DFT-HSE06 predicts that C on O's site with added F near the interface of amorphous SiO2 on amorphous InGaZnO4 (model 2) (1.9 Å into the amorphous InGaZnO4 from interface 1) (remark: one site in one model; includes a wider rearrangement of the stack; an unsure charge correction; its depth differs with its charge; not checked against measurements) has a F dissociation energy to interstitial F 7.0 Å into a-InGaZnO4, EF at the VBM of a-InGaZnO4 of 1.10 eV, a F binding energy relative to interstitial F 7.0 Å into a-InGaZnO4, positive if bound, EF at midgap of a-InGaZnO4 of 1.10 eV and an Eb(F) referenced to F interstitial 7.0 Å inside a-InGaZnO4, bound > 0, EF = EC of a-InGaZnO4 of 1.10 eV.